Calculated properties

Formula	Symmetry	System	Theory	Remark	Result
ZnAlON	Pca2_1	F atom occupying an O lattice site (F_O)	a hydrogen-like model (on r2SCAN+rVV10's band mass)	a hydrogen-like estimate	dopant donor level below the conduction-band bottom, by HSE06 0.06 eV; defect's deepest level by HSE06, from the nearer band edge 0.06 eV
CsZr2I9	P2/c	Nb atom occupying a Zr lattice site (Nb_Zr)	the study of a defect in HSE06 (on r2SCAN+rVV10's structures)	-	dopant donor level below the conduction-band bottom, by HSE06 1.64 eV; defect's acceptor level by HSE06, above the valence-band top 2.17 eV; defect's deepest level by HSE06, from the nearer band edge 0.89 eV
Sr2NbO4Cl	Pbcm	F atom occupying an O lattice site (F_O)	the study of a defect in HSE06 (on r2SCAN's structures)	-	dopant donor level below the conduction-band bottom, by HSE06 1.74 eV; defect's acceptor level by HSE06, above the valence-band top 4.98 eV; defect's deepest level by HSE06, from the nearer band edge 1.74 eV